thermal ALD of Mo on Mo(110) from Mo(CO)6, then N2H4, doses: 10 Pa for 2 s then 100 Pa for 10 s, with 5 s purges
functional: a mean-field microkinetic model on optB88-vdW//rev-vdW-DF2 (worse than guessing on published processes)
remark: this model missed its lab check; the model has no sink for the precursor's carbon, so any that stays limits growth; saturation is unsure, as dense layers rebuild the surface; unlimited, CVD-like growth from an endless supply of gas, with solid C favoured; not yet steady
net Mo growth per cycle at 200 °C: 250 atoms/nm²

Pca2₁ ZrO2:N (3.12% anion-site substitution, 1.56% of O sites vacant for charge compensation), (111) film at 0% biaxial strain, Zr32O61N2 cell, uniform polarization reversal with the polar and spacer layers swapping roles
functional: GGA-PBEsol
remark: not checked against measurements
ferroelectric switching barrier: 50.9 meV per formula unit
energy of the switched state relative to the initial state, with the dopant sites unchanged: 34.7 meV per formula unit
Ps along c (ΔP/2): 51.4 μC/cm²

cubic NbC (space group Fm-3m, no. 225), Be_Nb center
functional: r²SCAN
remark: not checked against measurements
solution energy of Be relative to bulk Be and bulk Nb: 3.16 eV

the gas-phase ligand exchange MoBr4 + AlI3 → MoBr3I + AlBrI2
functional: CCSD(T)//ωB97X-D3(BJ)
remark: not checked against measurements
enthalpy change of the reaction at 298 K: -13.9 kJ mol⁻¹